GGA-PBEsol predicts that Zr3TiS8 (R-3m) has an energy relative to the composition-weighted average of TiS2 and ZrS2 in their Fd-3m forms of 10.80 meV/atom.

r2SCANh gives ZrTiS4 (Imma) (remark: doubtful: it includes the strain energy of another functional's geometry) an energy relative to the composition-weighted average of TiS2 and ZrS2 in their Fd-3m forms of 13.73 meV/atom.

vdW-DF2 predicts that ZrTi3S8 (R-3m) (remark: doubtful: the cell and its end members may not have kept one structure) has an energy relative to the composition-weighted average of TiS2 and ZrS2 in their Fd-3m forms of 9.049 meV/atom.